Calculated properties

Q: What does HSE06 give for N_S in free-standing monolayer 2H-MoS2 (remark: such values missed their lab check)?
A: The transition level above valence band (+1/0) is -0.03 eV, the transition level below conduction band (+1/0) is 2.26 eV, the transition level relative to the vacuum level (+1/0) is -6.41 eV, the transition level above valence band (0/-1) is 1.12 eV, the transition level below conduction band (0/-1) is 1.10 eV and the transition level relative to the vacuum level (0/-1) is -5.26 eV.

Task: estimate the r²SCAN result for a missing oxygen atom paired with a niobium atom occupying a hafnium lattice site in monoclinic HfO2 (P21/c) (on the O site with 4 Hf neighbours at a mean 2.20 Å, net spin 1 μB at charge -2 and 2 μB at charge -3, in a metastable form at charge -3) (remark: one charge would lose its carrier to a band; this method missed its lab check).
Answer: transition level above valence band (-2/-3) 4.84 eV and transition level below conduction band (-2/-3) -0.26 eV